MACE-MPA-0+D3(BJ) (machine-learned potential) gives AlAsInSb [Pmm2] (+3.6% uniaxial strain along [001]) an average volume per atom of 28.6 Å³ per atom.